Computed values

Calculations on interstitial He in orthorhombic HfZr5N3 (space group Cmmm) with DFT-r2SCAN yield a He binding energy (one added atom) of -2.68 eV, a relaxation volume of one He interstitial of 1.9 Å³ and a net cell magnetic moment change ΔM for one added He atom of 0.00 Bohr magnetons.